Crystal	System	Method	Remark	Bader effective charge of the Hf being attacked [e]	Bader charge q(O) of the leaving atom [e]	Bader charge on the attacking H atom of the molecule [e]	Partial charge (Bader) on the transferred H [e]
amorphous La2Hf2O7	reaction Hf-O + H2 → Hf-H + H-O of one molecule with one Hf-O bond, at one 2.15 Å bond picked for a low transition state and for a low product, with the attacked Hf bonded to 6 O, and the leaving O to 2 Hf and 2 La at angles of 90°, 123° and 126° to the bond, with the molecule beside it, before it reacts	r2SCAN+rVV10	a learned potential made the glass; other bonds change too	2.50	-1.35	-0.02	-0.02